First-principles data

According to r2SCAN+rVV10, t-PbZr₀.₅Ti₀.₅O₃(001) (space group P4mm) between TiC(001) electrodes in short circuit (17 cation planes thick, ending in PbO, ordered alloy, rock-salt TiC strained to fit the film, abrupt single-domain model) (remark: not checked against measurements) has a minimum principal strain of the electrode matched to the film (tensile positive) of -7.7 % and a max. principal electrode strain for lattice matching to the film (tensile > 0) of -7.7 %.
At the r2SCAN+rVV10 level, a wurtzite Al₀.₈₆Sc₀.₁₄N(0001) film sandwiched between two Ni(111) electrodes under short-circuit boundary conditions (MFM stack with abrupt interfaces, single-domain FE of 8 cation layers, lower-fraction cation in ordered zigzag chains, FCC nickel strained to the FE lattice) (remark: not checked against measurements) shows a minimum principal strain of the electrode matched to the film (tensile positive) of -1.5 % and a max. principal electrode strain for lattice matching to the film (tensile > 0) of -1.2 %.